According to harmonic transition-state theory on optB88-vdW//rev-vdW-DF2, the dissociation of adsorbed IrF<sub>6</sub> into adsorbed IrF<sub>5</sub> and F on CO-precovered Ir(211) (7.3 CO per nm²) (1.09 nm² cell) (remark: the same calculation in rev-vdW-DF2 missed its lab check on clean surfaces' barriers; the layer has a lower arrangement that the search missed; the barrier may be too high, as the path starts above the reactants' lowest state; the layer rearranges into a higher form than its reference, and a lower one may exist; any barrier to entering the layer is left out; may be too fast, as any rise to the separated fragments isn't counted) has a base-10 logarithm of the reaction probability per incident gas molecule at 300 °C, if not blocked by the layer of 0.0.